Calculated properties

At the r2SCAN meta-GGA level, Sr2Rh3Sb (P63/mmc) shows an imaginary part of the interband dielectric function at 3 eV of 9.8 and an imaginary part of the interband dielectric function at 5 eV of 6.0.
At the r2SCAN meta-GGA level, Y3Ni2Si4 (C2/m) shows a real relative permittivity (n² − k²) at 633 nm of 2.8 and an imaginary permittivity ε″ at 633 nm of 17.